crystal & symmetry & system & method & remark & result \\
\hline
Yb$_{3}$Cu$_{4}$Si$_{4}$ & No. 12 & neutral antisite Yb on the Cu sublattice, supercell of 33 atoms & SG4 & - & DOS near E$_{F}$ (about ±0.4 eV) 0.447 states/eV per atom \\
AlIr$_{2}$HfSr & #119 & Ta substitutional on Hf, 1 in every 5 substituted & HSE06 & - & DOS near E$_{F}$ (about ±0.4 eV) 0.427 states/eV per atom \\
scandium arsenide (ScAs) & No. 194 & Sn substituting for Sc, 1 in every 16 substituted & GAM & - & DOS near E$_{F}$ (about ±0.4 eV) 0.267 states/eV per atom \\
A15 V$_{3}$Pd & - & Ga substituting for Pd, 25% Ga doping & MS0 & - & DOS near E$_{F}$ (about ±0.4 eV) 1.037 states/eV per atom \\
Mo$_{2}$CoNi & No. 139 & - & HSE06 & - & DOS near E$_{F}$ (about ±0.4 eV) 0.527 states/eV per atom; spin polarization ratio near the Fermi energy 20.19 %; largest on-site spin moment 1.755 μ_B \\
WMo$_{2}$VSe$_{8}$ & No. 156 & neutral W self-interstitial, supercell of 36 atoms & rVV10 & - & DOS near E$_{F}$ (about ±0.4 eV) 0.108 states/eV per atom; total spin moment per cell 0.000 μ_B; largest on-site spin moment 0.000 μ_B \\
Ca8PN4 & F-43m & - & vdW-DF-C09 & - & DOS near E$_{F}$ (about ±0.4 eV) 0.197 states/eV per atom \\
MgWPd$_{6}$ & No. 123 & neutral antisite Pd on the W sublattice, supercell of 32 atoms & HSE06 & - & DOS near E$_{F}$ (about ±0.4 eV) 0.357 states/eV per atom \\
LaPtBN & P4/nmm & Y substituting for La, 1 in 8 & TM & - & DOS near E$_{F}$ (about ±0.4 eV) 0.299 states/eV per atom \\
full-Heusler HfNi2Sn & Fm-3m & - & LDA & - & DOS near E$_{F}$ (about ±0.4 eV) 0.524 states/eV per atom \\
Au$_{2}$Ag$_{7}$ & No. 189 & Zn substituting for Ag (11-fold site), 1 in every 21 substituted & GGA-PBEsol & - & DOS near E$_{F}$ (about ±0.4 eV) 0.263 states/eV per atom \\
Ta$_{2}$RuFe$_{3}$ & No. 194 & neutral vacancy on the Fe sublattice, supercell of 36 atoms & GGA-PBEsol & doubtful & DOS near E$_{F}$ (about ±0.4 eV) 1.172 states/eV per atom; spin polarization ratio near the Fermi energy -3.82 %; total spin moment per cell 7.297 μ_B; largest on-site spin moment 1.175 μ_B \\
AlB2-type uranium diboride & - & neutral C interstitial, supercell of 36 atoms & r²SCAN & - & DOS near E$_{F}$ (about ±0.4 eV) 0.922 states/eV per atom \\
RuCo$_{5}$Cu$_{2}$ & No. 187 & Mn substituting for Co (site 2 of 3), 20% Mn doping & HISS & - & DOS near E$_{F}$ (about ±0.4 eV) 0.294 states/eV per atom; spin polarization ratio near the Fermi energy -27.01 %; total spin moment per cell 12.16 μ_B; largest on-site spin moment 3.749 μ_B \\
Hf$_{8}$C$_{3}$N$_{4}$ & No. 12 & Sn substituting for Hf (next to 1 C and 4 N), 1 in every 16 substituted & HISS & - & DOS near E$_{F}$ (about ±0.4 eV) 0.204 states/eV per atom \\
InBi4Te7 & P-3m1 & W substituting for Bi (site 1 of 2), 8.33% W & r2SCAN+SOC & - & DOS near E$_{F}$ (about ±0.4 eV) 0.231 states/eV per atom \\
Mg14NbGa & P-6m2 & neutral Mg vacancy (next to 12 Mg), 32-atom cell & GGA-PBEsol & doubtful: the average over energy may be far from the value at the Fermi level itself, and can even change the other way & DOS near E$_{F}$ (about ±0.4 eV) 0.475 states/eV per atom \\
Hf$_{3}$NbMn$_{8}$ & No. 156 & Mo substituting for Hf (next to 1 Hf, 12 Mn and 3 Nb), 1 in every 9 substituted & GGA-PBEsol & - & DOS near E$_{F}$ (about ±0.4 eV) 1.369 states/eV per atom; spin polarization ratio near the Fermi energy 2.10 %; largest on-site spin moment 0.442 μ_B \\
Hf$_{4}$ZnInC$_{2}$ & No. 187 & neutral vacancy on the Hf sublattice (site 2 of 2), supercell of 32 atoms & BEEF-vdW & - & DOS near E$_{F}$ (about ±0.4 eV) 0.468 states/eV per atom \\
CsCl-type LaIn & - & - & OFR2 & - & DOS near E$_{F}$ (about ±0.4 eV) 0.669 states/eV per atom \\
TiCo$_{6}$P$_{4}$ & No. 187 & - & r2SCAN+rVV10 & - & DOS near E$_{F}$ (about ±0.4 eV) 0.752 states/eV per atom \\
Cu$_{4}$Zn$_{3}$ & No. 12 & - & GGA-PBEsol & - & DOS near E$_{F}$ (about ±0.4 eV) 0.270 states/eV per atom \\
PdCd & No. 123 & neutral antisite Cd on the Pd sublattice, supercell of 32 atoms & GGA-PBEsol & - & DOS near E$_{F}$ (about ±0.4 eV) 0.328 states/eV per atom \\
Ga$_{2}$Mg$_{5}$Bi & No. 139 & - & AM05 & doubtful & DOS near E$_{F}$ (about ±0.4 eV) 0.327 states/eV per atom \\